| Compound | System | Method | Remark | Result |
|---|---|---|---|---|
| CCHCHCHCCHCHC(ads) → CCHCHCHC(ads) + CHCHC(ads) on Rh(111) | - | RPBE//rev-vdW-DF2 | not checked against measurements | energy change of the surface reaction, each species adsorbed on its own 0.06 eV |
| N2H4* → NH2NH* + H* on Ir(111) at a MeCp precoverage of 1.2 nm⁻² | supercell area of 1.61 nm² | optB88-vdW//rev-vdW-DF2 | not checked against measurements | energy change of the surface reaction, each species adsorbed on its own -0.14 eV |
| reaction H2O* + O* → 2 OH* on Ru(0001) precovered with 9.8 CO per nm² | supercell area of 1.02 nm² | optB88-vdW//rev-vdW-DF2 | not checked against measurements | energy change of the surface reaction, each species adsorbed on its own 0.11 eV |
| Mo(110) (clean surface) | reaction MoO2Br2 → MoO2Br2* (between the inhibitors) at a full inhibitor layer of bis(dimethylamino)dimethylsilane (bound by SiMe2(NMe2)2 → SiC6H17N2* + ½ H2; 2.0 per nm²), surface cell area 1.54 nm² | r2SCAN+rVV10 | not checked against measurements; the inhibitors move aside, over an unknown barrier | energy change of reaction from isolated reactants to adsorbed products -4.56 eV |
| the reaction cyclo[CH2CH2CH2CH2CH2CH2]* → cyclo[CH2CH2CH2CH2CH2CH]* + H* on W(110) | - | RPBE//rev-vdW-DF2 | not checked against measurements | energy change of the surface reaction, each species adsorbed on its own -0.21 eV |
| OH- and NH-terminated β-Si3N4(0001) (6.0 OH/nm², 6.0 NH/nm²) | reaction MoO2Br2 → MoO2Br2(HO)* (in which the surface's Si-O bond parts, with what it took from the surface in brackets), surface cell area 1.50 nm² | r2SCAN+rVV10 | not checked against measurements; the slab has a lower form | ΔE, separated reactants → adsorbed products, annealed surface -0.55 eV |
| methylated amorphous SiO2 with 2.8 Si-CH3/nm² and 1.4 OH/nm² (model of SiOCH) | reaction [C4H12NSi]* + Ru(tmm)(CO)3 → [C4H12NSi]Ru(tmm)(CO)2* + CO (Ru(tmm)(CO)3 = tricarbonyl(trimethylenemethane)ruthenium) at a full inhibitor layer of bis(dimethylamino)dimethylsilane (bound by SiMe2(NMe2)2 + H* → SiC4H12N* + C2H7N; 0.7 per nm²), surface cell area 1.45 nm² | ωB97M-V//r2SCAN+rVV10 | not checked against measurements; one patch of a glass that a learned potential made; the slab may have a lower form | energy change of reaction from isolated reactants to adsorbed products 0.25 eV; net reaction energy with reactants and products at infinite separation 0.44 eV |
| (110) surface of niobium carrying 0.8 Cl per nm² on the terrace | etch step *NbCl + *Cl → NbCl2(g) (the Nb is an adatom, and takes Cl from the terrace), 1.23 nm² supercell | rev-vdW-DF2//r2SCAN+rVV10 | not checked against measurements; its electronic state is in doubt; the open-shell product is less sure | ΔE to the separated products 5.48 eV |
| AlH2I(a) → AlHI(a) + H(a) on IrAl(110)-Al/Ir | - | optB88-vdW//rev-vdW-DF2 | this method puts whole depositions too far uphill; a bond is so stretched that an adsorbate may be little more than its pieces | energy change of the surface reaction, each species adsorbed on its own -0.27 eV |
| clean platinum (111) surface | reaction MoO2Cl* → MoO2* + Cl* (further dissociation; following MoO2Cl2 → MoO2Cl* + Cl*; the grafted Mo is bonded to three Pt of the surface), 1.07 nm² supercell | rev-vdW-DF2//r2SCAN+rVV10 | not checked against measurements; its electronic state is in doubt | reaction energy 0.55 eV; ΔE_rxn, product at the best site found 0.52 eV |
| Cu(111) (clean surface) | reaction Hf(NMe2)4 → C8H23HfN4* + H* (by C-H scission; Hf(NMe2)4 = tetrakis(dimethylamido)hafnium) at a full inhibitor layer of butylamine (bound by BuNH2 → C4H10N* + ½ H2; 6.1 per nm²), less one molecule per cell,, surface cell area 1.48 nm² | optB88-vdW//r2SCAN+rVV10 | not checked against measurements; a product has no bond to the surface, and might desorb | energy change of reaction from isolated reactants to adsorbed products 0.58 eV |
| dissociation of adsorbed SiBr3CH3 into SiBr2CH3* and Br* on Si-terminated C54 TiSi2(111) | - | rev-vdW-DF2 | not checked against measurements | energy change of the surface reaction, each species adsorbed on its own -0.76 eV |
| dissociation of CHNH* into CNH* and H* on the Si-terminated HfSi(210) surface (lattice parameters b < c < a) | - | optB88-vdW//rev-vdW-DF2 | not checked against measurements | energy change of the surface reaction, each species adsorbed on its own 0.42 eV |
| H-terminated Si(111) with one H per top-layer Si atom | etch step (*Si)2SiF2 + F2(g) → (*Si)SiF3 + *SiF (F2 breaking the Si-Si back bond; once the site has reacted with 1 HF), 1.15 nm² supercell | HSE06-D3(BJ)//r2SCAN+rVV10 | not checked against measurements; a ligand bridges two atoms, which the equation doesn't show; other bonds change too | reaction energy with the separated reactants as the zero of energy -5.65 eV |
| amorphous MgSiO3 | reaction Si-O + NH3 → Si-NH2 + H-O of one molecule with one Si-O bond, at one 1.61 Å bond picked as typical, with the attacked Si bonded to 4 O, and the leaving O to 1 Si and 3 Mg at angles of 82°, 99° and 113° to the bond | r2SCAN+rVV10 | this method missed its lab check on reaction energies; a learned potential made the glass; other bonds change too; the search is unsure in glasses with a metal; the attacked bond doesn't fully break | energy change on reaction, starting from the free gas and the gas-free glass (negative when favoured) 1.37 eV |
| otherwise H-covered Ge(001)-2×1 | reaction GaCl3(g) → GaCl2* + Cl* (dissociative adsorption) at the two atoms of one dimer (bare Ge and bare Ge), 2.56 nm² cell | rev-vdW-DF2//r2SCAN+rVV10 | not checked against measurements | ΔE_rxn from the separated reactants to the product, at the most favourable site found -1.81 eV |